DFT results

amorphous InGaZnO₄ quenched at 270 K/ps, In atom (neighbours O at 2.03, 2.11, 2.14, 2.20 and 2.22 Å; nearest metal In at 3.19 Å; 4.32 Å from the defect) at an O vacancy holding one H (charge 0; as H on metal; the missing O was bonded to 1 In, 1 Ga and 1 Zn; nearest metals Zn at 1.7 Å, In at 2.1 Å, Ga at 2.5 Å, Zn at 3.2 Å and Zn at 3.5 Å); HSE06 on r²SCAN geometries (remark: a learned potential made the glass; this form is never the stable one in HSE06); s-like net spin within the atom's PAW radius: 0.002 electrons; p-electron spin moment of the atom within its PAW sphere: 0.001 electrons; atomic d spin population ρ_d within the PAW radius: 0.001 electrons